Simulation summary

bare monoclinic ZrO2(-111), adsorbed product of the step Hf(NEtMe)4 → Hf(NEtMe)3* + NEtMe*, coverage 0.75 per nm² by r2SCAN on r2SCAN+rVV10 geometries (remark: the product may have lower forms) → shift of the vacuum level by the adsorbate (relative to the adsorbate-free surface) -0.81 eV
amorphous SiO2 surface at a coverage of 4.1 Si-CH3 groups per nm², intact adsorbed benzotriazole, 0.69 nm⁻² coverage by r2SCAN on r2SCAN+rVV10 geometries (remark: one small patch, and a learned potential made the glass) → shift of the vacuum level by the adsorbate (relative to the adsorbate-free surface) 0.20 eV
clean amorphous InGaZnO4, intact adsorbed Pt(MeCp)Me3, 0.86 nm⁻² coverage by r2SCAN on r2SCAN+rVV10 geometries (remark: one small patch, and a learned potential made the glass) → shift of the vacuum level by the adsorbate (relative to the adsorbate-free surface) -1.07 eV
hydroxylated (0001) surface of α-Al2O3 with a bridging OH density of 15.3 nm⁻², intact adsorbed CH2, 0.73 nm⁻² coverage by r2SCAN on r2SCAN+rVV10 geometries (remark: at best metastable, as a reacted form is lower) → shift of the vacuum level by the adsorbate (relative to the adsorbate-free surface) 0.43 eV
β-Si3N4(0001) surface with 6.0 NH2 and 6.0 NH groups per nm², adsorbed product of the step N-SiHCl2* + NH3 → N-SiHCl(NH2)* + HCl (earlier: SiHCl3 binds at N-H and loses Cl as HCl), 0.67 nm⁻² coverage by r2SCAN on r2SCAN+rVV10 geometries (remark: the product may have lower forms) → shift of the vacuum level by the adsorbate (relative to the adsorbate-free surface) 0.28 eV
hydroxylated monoclinic HfO2(-111), with 2.3 terminal OH and 2.3 bridging OH per nm², adsorbed product of the step O-H* + Hf(MeCp)2Me(OMe) → O-Hf(MeCp)Me(OMe)* + MeCpH, coverage 0.76 per nm² by r2SCAN on r2SCAN+rVV10 geometries (remark: the product may have lower forms) → shift of the vacuum level by the adsorbate (relative to the adsorbate-free surface) -0.46 eV
bare Si(100) in the p(2×2) buckled-dimer reconstruction, reacted MoOCl4 (split into Cl2MoO (on Si) and 2 × Cl (on Si)), 0.85 nm⁻² coverage by r2SCAN on r2SCAN+rVV10 geometries (remark: other products may be lower) → shift of the vacuum level by the adsorbate (relative to the adsorbate-free surface) 0.07 eV
clean (10-10) surface of AlN, reacted HCOOH (split into CHO2 (on Al) and H (on N)), 1.08 nm⁻² coverage by r2SCAN on r2SCAN+rVV10 geometries (remark: other products may be lower) → shift of the vacuum level by the adsorbate (relative to the adsorbate-free surface) -0.51 eV
Ge(100)-(2×1) with the dangling bond of every dimer atom saturated by one H, adsorbed product of the step Ge-H* + Hf(NMe2)4 → Ge-Hf(NMe2)3* + HNMe2, 0.78 nm⁻² coverage by r2SCAN on r2SCAN+rVV10 geometries (remark: the product may have lower forms) → shift of the vacuum level by the adsorbate (relative to the adsorbate-free surface) -0.86 eV
hydroxylated (0001) surface of wurtzite ZnO with 5.6 bridging OH groups per nm², adsorbed product of the step O-H* + MoO2Cl2 → O-MoO2Cl* + HCl, 0.92 nm⁻² coverage by r2SCAN on r2SCAN+rVV10 geometries (remark: the slab has an unscreened polarization field; the product may have lower forms) → shift of the vacuum level by the adsorbate (relative to the adsorbate-free surface) 1.88 eV